Calculated properties

* bare InP(110) surface, surface P atom (bonded to H and 3 In; 0.4 Å below the adsorbate-free surface's top heavy atom) beside the adsorbed product of the step NH3 → NH2* + H* (NH3 dissociates at a bond to H), coverage 0.68 × 10¹⁴ cm⁻²: r2SCAN ΔSCF on r2SCAN+rVV10 geometries (remark: its lab check passed, but had no case like this; the product may have lower forms) E$_{B}$(P 2p3/2) (adsorbate-free surface E$_{vac}$ = 0, calibrated to one experimental line) 134.02 eV, P 2p3/2 core-level shift with respect to the substrate line 0.70 eV, ΔBE_initial(P 2p3/2) vs. substrate peak 0.23 eV, P 2p3/2 final-state shift vs. the substrate line 0.47 eV